Relaxed structures from a DFT study of Fe on Ga's site at the perfect screw dislocation in GaAs (F-43m)

They can include metastable forms and reference structures, such as a clean host or a free molecule. Learned potentials proposed many of the starting structures, and made any amorphous part.

The defect in the dipole's cell (As288FeGa287, net moment 3 μB), relaxed in r2SCAN:
576
Lattice="21.2493 -19.6576 2.0034 20.655 19.6576 -2.0062 0 0 16.0337" pbc="T T T"
Ga 30.107 10.231 -0.966
As 13.844 9.342 -0.751
Ga 13.84 6.888 -0.681
As 27.777 9.463 -0.747
As 25.466 6.182 -0.559
Ga 16.157 10.176 -0.597
Ga 23.125 10.261 -0.563
As 16.155 12.631 -0.558
Ga 25.43 13.558 -0.587
As 18.512 6.123 -0.506
Ga 20.822 6.964 -0.486
As 20.811 9.42 -0.526
As 23.114 12.718 -0.501
Ga 18.463 13.473 -0.468
Ga 18.541 3.671 -0.363
As 18.435 15.927 -0.316
Ga 20.736 16.785 -0.289
Ga 40.72 0.398 0.037
As 20.659 19.233 -0.022
Ga 5.788 0.483 0.114
Ga 29.998 0.538 0.321
Ga 14.123 -2.955 0.379
Ga 27.979 -2.807 0.433
As 5.688 2.923 0.384
Ga 35.976 3.603 0.439
As 33.67 2.726 0.613
Ga 8.004 3.697 0.617
As 11.854 -3.883 0.693
As 8.009 6.164 0.728
As 30.396 -6.961 0.813
Ga 11.812 -6.298 0.774
Ga 31.288 6.949 0.913
As 10.336 9.404 0.972
As 31.292 9.409 0.988
As 9.46 -6.97 1.123
Ga 10.33 6.942 1.056
Ga 32.711 -6.182 1.174
As 28.945 6.241 1.226
Ga 12.668 10.173 1.207
As 12.727 2.785 1.326
Ga 28.958 3.814 1.304
Ga 26.617 10.279 1.298
As 32.598 -3.727 1.354
As 15.018 6.092 1.371
As 17.326 9.378 1.426
As 24.297 9.455 1.425
As 26.616 12.741 1.369
Ga 14.984 13.449 1.432
Ga 7.039 -2.768 1.53
Ga 15.031 3.634 1.517
As 21.992 6.156 1.526
Ga 17.333 6.922 1.474
Ga 24.304 6.998 1.453
Ga 19.638 10.217 1.478
As 19.626 12.672 1.532
Ga 21.935 13.515 1.528
As 4.738 -3.64 1.59
Ga 34.957 -2.943 1.646
As 26.663 2.907 1.581
As 10.711 -0.568 1.658
As 19.712 2.851 1.679
Ga 22.015 3.7 1.666
As 21.896 15.968 1.687
As 34.857 -0.496 1.936
Ga 12.945 0.37 1.914
Ga 26.607 0.44 1.893
As 17.504 -0.453 2.02
As 24.341 -0.396 1.976
Ga 2.282 0.44 2.009
Ga 19.797 0.404 1.966
Ga 37.193 0.362 2.026
As 6.956 -0.332 2.097
As 20.003 -16.808 2.299
Ga 22.307 -15.953 2.311
As 22.201 -3.691 2.279
Ga 17.572 -2.904 2.27
Ga 24.505 -2.836 2.311
As 22.285 -13.498 2.444
As 19.923 -6.988 2.437
Ga 22.233 -6.143 2.437
As 15.271 -3.752 2.401
As 37.159 2.806 2.397
Ga 4.535 3.735 2.406
Ga 17.624 -12.746 2.494
Ga 24.597 -12.658 2.515
As 17.62 -10.287 2.543
As 24.598 -10.197 2.54
Ga 19.933 -9.445 2.489
Ga 15.28 -6.206 2.537
As 29.291 -3.581 2.494
As 15.308 -13.588 2.596
As 26.917 -6.891 2.585
Ga 10.611 -2.914 2.612
Ga 26.914 -9.351 2.668
Ga 29.249 -6.06 2.744
As 9.176 3.014 2.719
Ga 12.966 -9.479 2.762
As 12.97 -7.029 2.775
Ga 32.477 3.628 2.752
As 32.478 6.096 2.845
Ga 30.062 0.566 2.929
Ga 30.112 10.247 3.044
Ga 9.075 0.609 3.066
As 11.523 6.111 3.129
As 33.924 -7.035 3.185
Ga 8.289 -6.1 3.192
Ga 11.524 3.643 3.225
As 30.138 2.985 3.264
Ga 13.842 6.919 3.332
Ga 27.784 7.006 3.281
As 13.834 9.381 3.262
As 27.784 9.463 3.275
As 8.314 -3.629 3.364
Fe 31.498 -2.904 3.377
Ga 16.155 10.191 3.412
Ga 23.122 10.253 3.446
Ga 25.426 13.549 3.413
As 18.505 6.113 3.502
As 25.468 6.188 3.451
Ga 20.817 6.957 3.52
As 20.809 9.413 3.481
As 16.146 12.646 3.451
As 23.113 12.709 3.505
Ga 18.457 13.484 3.544
As 36.222 -3.755 3.59
As 16.218 2.811 3.581
Ga 18.53 3.657 3.647
Ga 25.491 3.733 3.568
Ga 38.523 -2.904 3.705
Ga 3.542 -2.833 3.654
As 23.187 2.889 3.688
As 18.424 15.94 3.698
Ga 20.725 16.792 3.726
As 27.913 -0.321 3.872
As 38.45 -0.454 3.961
As 3.385 -0.393 3.995
As 20.963 -0.423 3.993
Ga 16.264 0.372 3.962
Ga 23.241 0.439 3.963
Ga 40.744 0.403 4.009
As 20.634 19.241 4.002
As 13.936 -0.482 4.065
Ga 33.856 0.335 4.091
Ga 5.652 0.442 4.077
As 23.481 -16.768 4.29
Ga 18.819 -16.004 4.335
As 18.741 -3.727 4.287
Ga 21.042 -2.872 4.255
Ga 18.763 -6.18 4.435
As 25.731 -3.634 4.362
Ga 14.078 -2.927 4.386
Ga 28.052 -2.752 4.398
As 31.642 -0.658 4.402
As 5.71 2.911 4.394
As 18.798 -13.546 4.477
As 25.766 -13.467 4.525
Ga 21.112 -12.698 4.457
As 21.107 -10.24 4.495
Ga 23.423 -9.396 4.528
As 16.454 -7.023 4.527
As 23.418 -6.938 4.463
Ga 25.735 -6.092 4.549
Ga 35.974 3.618 4.467
Ga 14.145 -12.767 4.647
Ga 16.457 -9.478 4.564
Ga 28.08 -12.643 4.692
As 14.146 -10.313 4.715
As 28.084 -10.187 4.695
As 11.744 -3.662 4.679
As 33.665 2.766 4.66
Ga 7.998 3.838 4.676
As 30.42 -6.93 4.818
Ga 11.759 -6.148 4.774
As 7.989 6.262 4.75
Ga 30.409 -9.393 4.916
Ga 31.283 6.936 4.913
As 10.338 9.429 4.977
As 31.289 9.398 4.989
As 9.451 -6.946 5.14
Ga 10.335 6.967 5.059
Ga 32.768 -6.22 5.153
As 32.85 -3.78 5.215
As 28.964 6.156 5.243
Ga 12.66 10.212 5.231
Ga 26.604 10.288 5.303
As 12.72 2.735 5.364
Ga 28.964 3.688 5.361
As 15.013 6.074 5.374
As 17.324 9.375 5.43
As 24.292 9.45 5.435
As 26.599 12.741 5.38
Ga 7.059 -2.809 5.504
Ga 15.028 3.609 5.532
As 21.987 6.157 5.534
Ga 17.329 6.916 5.482
Ga 24.298 6.993 5.463
Ga 19.639 10.216 5.485
As 19.63 12.674 5.535
Ga 14.983 13.453 5.454
Ga 21.941 13.52 5.533
As 4.744 -3.655 5.59
Ga 35.11 -2.943 5.631
As 26.645 2.924 5.59
Ga 9.039 0.558 5.672
As 19.711 2.851 5.683
Ga 22.015 3.703 5.668
As 21.909 15.975 5.69
Ga 19.78 0.401 5.94
Ga 26.749 0.485 5.861
As 17.499 -0.461 5.965
As 35.144 -0.493 5.961
As 6.831 -0.387 6.027
As 24.445 -0.379 5.98
Ga 37.383 0.386 6.033
Ga 12.85 0.329 6.129
Ga 2.275 0.44 6.054
As 20.007 -16.807 6.301
Ga 22.309 -15.958 6.312
As 22.228 -3.68 6.287
Ga 17.563 -2.909 6.263
Ga 24.539 -2.822 6.317
As 22.288 -13.503 6.45
As 19.932 -6.981 6.449
Ga 22.245 -6.136 6.447
As 15.263 -3.761 6.38
As 37.198 2.818 6.399
Ga 4.531 3.731 6.388
Ga 17.626 -12.739 6.506
Ga 24.6 -12.659 6.523
As 24.593 -10.204 6.547
Ga 19.938 -9.438 6.5
Ga 15.278 -6.215 6.531
As 15.311 -13.577 6.617
As 17.624 -10.28 6.556
As 26.909 -6.921 6.592
As 29.248 -3.638 6.559
As 9.17 2.873 6.649
Ga 12.961 -9.484 6.735
Ga 26.912 -9.378 6.671
As 12.96 -7.029 6.721
Ga 29.229 -6.095 6.757
Ga 10.608 -3.015 6.826
Ga 32.43 3.64 6.799
As 32.46 6.105 6.859
As 31.653 -0.561 6.963
Ga 30.107 10.232 7.049
Ga 31.588 -2.99 7.145
As 10.695 -0.589 7.081
As 11.507 6.108 7.128
As 33.907 -6.982 7.239
Ga 8.267 -6.107 7.213
Ga 11.479 3.644 7.198
Ga 13.837 6.899 7.329
Ga 27.775 7.016 7.255
As 13.838 9.357 7.254
As 27.777 9.464 7.266
As 8.269 -3.65 7.405
As 30.123 2.871 7.354
Ga 16.155 10.18 7.419
Ga 25.429 13.558 7.43
As 18.512 6.124 7.511
As 25.467 6.181 7.457
Ga 20.822 6.965 7.531
As 20.811 9.421 7.491
Ga 23.124 10.261 7.454
As 16.153 12.635 7.46
As 23.113 12.718 7.517
Ga 18.462 13.477 7.55
As 36.234 -3.756 7.638
As 16.242 2.816 7.596
Ga 25.485 3.726 7.603
Ga 38.525 -2.902 7.738
Ga 3.558 -2.825 7.656
As 23.179 2.887 7.692
Ga 18.541 3.671 7.653
As 18.442 15.93 7.71
Ga 20.739 16.785 7.734
Ga 33.812 0.339 7.889
Ga 23.231 0.436 7.934
As 38.452 -0.456 8.033
As 3.484 -0.381 8.008
As 20.935 -0.419 7.983
As 27.79 -0.383 7.966
Ga 16.428 0.38 7.965
As 20.661 19.234 7.996
As 14.186 -0.505 8.052
Ga 40.732 0.405 8.051
Ga 5.787 0.483 8.13
As 23.474 -16.767 8.301
Ga 18.84 -15.985 8.343
As 18.729 -3.72 8.289
Ga 21.034 -2.868 8.252
Ga 18.754 -6.175 8.441
As 25.711 -3.654 8.386
Ga 14.122 -2.955 8.394
Ga 29.991 0.562 8.359
As 5.688 2.923 8.401
As 18.811 -13.534 8.484
As 25.765 -13.47 8.536
Ga 21.121 -12.694 8.462
As 21.111 -10.24 8.502
Ga 23.424 -9.4 8.537
As 16.442 -7.015 8.535
As 23.416 -6.945 8.474
Ga 28.026 -2.805 8.461
Ga 35.982 3.614 8.459
Ga 16.448 -9.472 8.573
Ga 25.731 -6.107 8.557
As 33.676 2.744 8.637
Ga 8.003 3.697 8.633
Ga 14.13 -12.749 8.659
Ga 28.072 -12.628 8.737
As 14.126 -10.285 8.723
As 28.078 -10.178 8.722
As 11.853 -3.882 8.708
As 8.009 6.163 8.744
As 30.406 -6.939 8.836
Ga 11.811 -6.298 8.79
Ga 30.41 -9.403 8.935
Ga 31.287 6.955 8.93
As 10.335 9.402 8.988
As 31.292 9.414 9.004
As 9.46 -6.969 9.139
Ga 10.329 6.941 9.072
Ga 32.713 -6.14 9.206
As 28.941 6.257 9.242
Ga 12.666 10.173 9.218
As 32.702 -3.661 9.309
As 12.726 2.786 9.341
Ga 28.951 3.836 9.325
Ga 26.617 10.279 9.314
As 15.016 6.094 9.38
As 17.323 9.379 9.442
As 24.297 9.454 9.441
As 26.616 12.741 9.385
Ga 7.036 -2.768 9.549
Ga 15.03 3.635 9.53
As 21.992 6.155 9.542
Ga 17.331 6.923 9.49
Ga 24.304 6.998 9.469
Ga 19.636 10.217 9.496
Ga 14.979 13.449 9.45
Ga 21.932 13.515 9.547
As 4.734 -3.64 9.61
Ga 35.03 -2.924 9.622
As 26.663 2.908 9.599
As 19.622 12.673 9.55
As 10.71 -0.568 9.675
As 19.712 2.85 9.694
Ga 22.015 3.699 9.681
As 21.891 15.967 9.713
As 34.892 -0.48 9.947
Ga 12.945 0.37 9.93
Ga 26.604 0.439 9.913
As 17.504 -0.453 10.034
As 24.338 -0.396 9.993
Ga 2.283 0.439 10.026
Ga 19.797 0.403 9.979
Ga 37.216 0.376 10.038
As 6.953 -0.333 10.115
As 20.009 -16.804 10.315
Ga 22.311 -15.951 10.327
As 22.199 -3.691 10.292
Ga 17.573 -2.904 10.282
Ga 24.501 -2.836 10.323
As 15.271 -3.752 10.415
As 37.17 2.816 10.413
Ga 4.533 3.731 10.423
As 22.285 -13.497 10.46
Ga 17.627 -12.741 10.511
Ga 24.596 -12.66 10.531
Ga 19.934 -9.443 10.505
As 19.924 -6.987 10.452
Ga 22.233 -6.144 10.451
As 15.311 -13.58 10.613
As 17.621 -10.284 10.559
As 24.594 -10.202 10.557
As 26.911 -6.903 10.609
Ga 15.281 -6.206 10.553
As 29.268 -3.623 10.608
Ga 10.612 -2.914 10.629
Ga 26.907 -9.358 10.686
As 9.174 3.012 10.735
Ga 12.967 -9.477 10.778
As 12.97 -7.027 10.79
Ga 29.242 -6.093 10.783
Ga 32.476 3.64 10.774
Ga 30.021 0.612 10.947
As 32.477 6.105 10.861
Ga 9.073 0.607 11.083
As 11.522 6.107 11.145
Ga 30.113 10.248 11.061
As 33.92 -7.034 11.203
Ga 8.289 -6.1 11.208
Ga 11.523 3.64 11.241
As 30.127 3.016 11.286
Ga 13.842 6.913 11.345
Ga 27.781 7.012 11.301
As 13.832 9.373 11.274
As 27.784 9.467 11.293
As 8.314 -3.629 11.381
Ga 31.56 -2.912 11.377
Ga 16.15 10.189 11.43
Ga 25.427 13.547 11.43
As 18.504 6.112 11.518
As 25.467 6.189 11.468
Ga 20.817 6.956 11.536
As 20.808 9.412 11.497
Ga 23.122 10.252 11.462
As 16.14 12.646 11.47
As 23.113 12.708 11.521
As 36.215 -3.756 11.607
As 16.217 2.811 11.595
Ga 25.488 3.735 11.585
Ga 18.45 13.483 11.562
Ga 38.515 -2.906 11.729
Ga 3.538 -2.834 11.676
As 23.185 2.889 11.704
Ga 18.529 3.656 11.662
As 18.402 15.938 11.728
Ga 20.71 16.79 11.752
As 27.9 -0.33 11.897
As 38.453 -0.454 11.979
As 3.382 -0.395 12.015
As 20.959 -0.423 12.008
Ga 16.264 0.372 11.977
Ga 23.236 0.441 11.98
Ga 40.745 0.402 12.028
As 20.628 19.239 12.023
As 13.936 -0.482 12.081
Ga 5.65 0.438 12.096
Ga 33.891 0.366 12.094
As 23.48 -16.771 12.307
As 18.736 -3.727 12.301
Ga 21.035 -2.872 12.266
As 31.657 -0.573 12.349
Ga 18.826 -15.998 12.351
As 25.686 -3.639 12.39
Ga 14.08 -2.927 12.401
Ga 27.987 -2.767 12.441
As 5.707 2.906 12.412
As 18.801 -13.542 12.493
As 25.761 -13.474 12.541
Ga 21.113 -12.697 12.474
As 21.105 -10.241 12.511
Ga 23.419 -9.4 12.544
As 16.454 -7.021 12.543
As 23.409 -6.942 12.481
Ga 18.762 -6.18 12.451
Ga 35.982 3.632 12.482
Ga 16.458 -9.476 12.581
Ga 25.723 -6.098 12.566
Ga 14.146 -12.761 12.664
Ga 28.074 -12.655 12.71
As 14.146 -10.309 12.732
As 28.075 -10.203 12.713
As 11.745 -3.662 12.695
As 33.679 2.783 12.673
Ga 7.996 3.831 12.694
Ga 11.76 -6.147 12.791
As 7.986 6.253 12.768
Ga 30.4 -9.424 12.94
As 30.408 -6.97 12.851
Ga 31.282 6.938 12.932
As 10.336 9.408 12.999
As 31.289 9.4 13.007
Ga 10.332 6.952 13.079
As 9.452 -6.945 13.156
Ga 32.76 -6.304 13.201
As 32.795 -3.891 13.301
As 28.961 6.164 13.264
Ga 12.665 10.17 13.259
Ga 26.605 10.288 13.322
As 12.72 2.734 13.381
Ga 28.957 3.699 13.383
As 15.012 6.072 13.39
As 17.324 9.373 13.445
As 26.601 12.74 13.398
Ga 7.06 -2.811 13.521
Ga 15.029 3.608 13.549
Ga 17.328 6.914 13.498
Ga 24.297 6.993 13.48
As 24.292 9.449 13.451
Ga 19.638 10.215 13.5
Ga 14.972 13.442 13.475
Ga 21.941 13.518 13.549
As 4.745 -3.657 13.608
Ga 35.059 -2.96 13.628
As 26.64 2.927 13.607
As 21.986 6.157 13.551
As 19.63 12.672 13.551
Ga 9.039 0.555 13.689
As 19.71 2.851 13.699
Ga 22.013 3.703 13.685
As 21.909 15.974 13.706
Ga 26.737 0.488 13.879
As 17.497 -0.46 13.982
As 35.132 -0.51 13.971
As 6.831 -0.39 14.045
As 24.433 -0.377 13.997
Ga 19.779 0.401 13.958
Ga 37.373 0.374 14.048
Ga 12.851 0.328 14.146
Ga 2.27 0.437 14.074
As 20.006 -16.809 14.318
Ga 22.308 -15.961 14.329
As 22.202 -3.682 14.306
Ga 17.562 -2.908 14.279
Ga 24.5 -2.821 14.335
As 15.263 -3.761 14.397
As 37.193 2.809 14.414
Ga 4.528 3.727 14.406
As 22.286 -13.506 14.467
Ga 17.63 -12.734 14.523
Ga 24.596 -12.665 14.539
Ga 19.937 -9.438 14.517
As 19.927 -6.982 14.466
Ga 15.278 -6.215 14.549
Ga 22.237 -6.138 14.463
As 15.316 -13.568 14.634
As 17.624 -10.277 14.573
As 24.587 -10.211 14.564
As 26.894 -6.932 14.608
As 29.206 -3.655 14.577
Ga 26.904 -9.389 14.687
As 12.96 -7.028 14.738
As 9.17 2.87 14.668
Ga 12.961 -9.483 14.753
Ga 29.213 -6.113 14.777
Ga 10.61 -3.016 14.842
Ga 32.431 3.636 14.812
As 31.645 -0.618 14.947
As 32.46 6.102 14.875
As 10.696 -0.59 15.098
As 11.508 6.103 15.149
Ga 8.268 -6.108 15.23
Ga 31.54 -3.05 15.199
Ga 11.48 3.64 15.218
As 33.914 -7.041 15.265
Ga 27.775 7.015 15.278
As 8.272 -3.651 15.422
As 30.125 2.856 15.36
As 16.242 2.817 15.614
Ga 25.483 3.728 15.621
As 36.162 -3.765 15.664
Ga 3.558 -2.826 15.672
As 23.177 2.888 15.71
Ga 38.477 -2.91 15.766
Ga 33.792 0.314 15.897
As 3.484 -0.382 16.026
As 20.932 -0.419 16.002
As 27.782 -0.383 15.974
Ga 16.428 0.38 15.983
Ga 23.227 0.437 15.954
As 14.187 -0.504 16.07
As 38.434 -0.463 16.054
As 23.47 -16.77 16.32
As 18.724 -3.72 16.31
Ga 21.026 -2.867 16.275
Ga 18.836 -15.991 16.36
As 25.676 -3.658 16.39
As 18.808 -13.538 16.501
Ga 21.118 -12.697 16.48
As 21.108 -10.243 16.52
As 23.408 -6.949 16.491
Ga 18.752 -6.176 16.46
As 25.761 -13.474 16.553
Ga 16.447 -9.473 16.591
Ga 23.42 -9.403 16.554
As 16.441 -7.015 16.553
Ga 25.72 -6.109 16.57
Ga 14.13 -12.75 16.676
As 14.125 -10.286 16.741
As 28.072 -10.187 16.737
Ga 28.068 -12.636 16.754
Ga 30.403 -9.421 16.952
